DFT results

tetragonal Sn4CuTi [P4/mcc] by HSE06 -> computed energy band gap 0.0 eV
tetragonal AlCu2BSe4(100) surface [I-4], 10.8 Å film by HISS+SOC -> computed energy band gap 1.4 eV
monoclinic In3Tl5C6 [Pm] by r2SCAN -> computed energy band gap 0.0 eV
LaPdCuSn2 [P4/nmm], (100) surface, 9.0 Å film by HISS -> computed energy band gap 0.0 eV
trigonal WMnBaO6(11-20) surface [P312], 7.6 Å film by HSE06 -> computed energy band gap 2.8 eV
trigonal CdKSbCl6(11-20) surface [P312], 6.8 Å film by N12-SX -> computed energy band gap 4.9 eV
Ba4GeTeI2 [P2/m] by PBEsol -> computed energy band gap 0.0 eV
tetragonal ordered In0.25Ga0.75(100) surface [I4/mmm], 6.1 Å film by HISS -> computed energy band gap 0.0 eV
orthorhombic ordered Ba0.75Sr0.25 [Cmcm] by HSE06 -> computed energy band gap 0.0 eV
Ba3PbO4 [P4mm] by r2SCAN -> computed energy band gap 2.5 eV
orthorhombic NiPt3AgFe5 [Pmm2] by HSE06 -> computed energy band gap 0.0 eV
Al5PAsSb3 [Imm2], (010) surface, 8.4 Å film by r2SCAN -> computed energy band gap 0.9 eV